Computed values

When the etch step (*Si)SiCl3 + Cl(g) → *Si• + SiCl4(g) (Cl• breaking the last Si-Si back bond; once the site has reacted with 2 Cl2; Ge in place of one of the site's Si neighbours) on Si(100)-(2×1) surface with every surface dimer terminated by one Cl per atom (1.18 nm² cell) is calculated with RPBE//r2SCAN+rVV10 (remark: not checked against measurements; includes the strain of a crowded layer; without the halogen atom's spin-orbit coupling), the adsorption energy before reaction (negative if bound) is -0.14 eV, the reaction energy from the separated reactants to the separated products is -5.92 eV and the reaction energy from the separated reactants to the adsorbed products, before desorption is -5.74 eV. We ran HSE06-D3(BJ)//r2SCAN+rVV10 on the etch step (*O)3SnF + H2O(g) → (*O)2SnF(OH)···*OH (H2O adding across the Sn-O back bond; Sn in place of the reacting Si atom) on α-cristobalite SiO2(101) at a single-silanol coverage of 4.9 groups/nm² (1.63 nm² cell) (remark: not checked against measurements) and found that its reactant adsorption energy (negative if bound) is -0.87 eV, its ΔE (separated reactants → product) is -0.56 eV and its ΔE_rxn (separated reactants → product, best site found) is -0.62 eV.